## tetragonal Mg₁₇OsS₁₈ [P4/mmm, no. 123]
r2SCAN+rVV10 results
volume: 17.2 Å³/atom